First-principles data

r²SCAN run on K3InP2 (Ibam), (100) surface finished: E_vac − E_VBM = 2.3 eV
r²SCAN+D4 run on Br2N4SeZr4 (R-3m), (0001) face finished: E_vac − E_VBM = 6.0 eV